compound, system, method, remark, (+1/0) charge transition level above the VBM of amorphous Al2O3 [eV]
oxygen vacancy (V_O) close to the interface between amorphous Al2O3 and amorphous SiO2, 1.2 Å into the amorphous Al2O3 from interface 1, HISS, one site in one model; a metastable level in HSE06; includes a wider rearrangement of the stack; the same calculation in HSE06 missed its lab check, 4.13